| formula | symmetry | method | lowest ω<sub>opt</sub>(Γ) (< 0 if imaginary) [1/cm] |
|---|---|---|---|
| rhombohedral Ti<sub>2</sub>Cr<sub>2</sub>C<sub>3</sub> | R-3m | MACE-MPA-0 (machine-learned potential) | 91.30 |
| monoclinic Zr<sub>2</sub>Sn<sub>3</sub>Se<sub>10</sub> | C2/m | PET-OMat-S+D3(BJ) (machine-learned potential) | 38.48 |
| Sr3Cu2Ge3 | Cmcm | DFT (PBEsol) | 45.80 |
| monoclinic In<sub>2</sub>Ga<sub>3</sub>N<sub>3</sub>As<sub>2</sub> | Cm | DFT (PBEsol) | 51.03 |